First-principles data

* α-quartz SiO2 (space group P3221), C on Si's site next to a vacancy of O, in its lowest form at each charge: DD-r2SCAN (remark: not checked against measurements) charge-state transition level (-2/-1) referenced to the VBM 9.55 eV
* amorphous InGaZnO<sub>4</sub> bearing 6.9 OH groups per square nanometer, surface O atom (bonded to H, Ga and In; donating an H bond to O; 2.7 Å below the surface's top heavy atom): r2SCAN+rVV10 (remark: one small patch, and a learned potential made the glass; the surface is metastable, as it has a lower form) internuclear distance of the oxygen-hydrogen bond 0.98 Å, internuclear distance of the oxygen-gallium bond 1.91 Å, internuclear distance of the oxygen-indium bond 2.17 Å, H···acceptor distance of the hydrogen bond donated to O 1.82 Å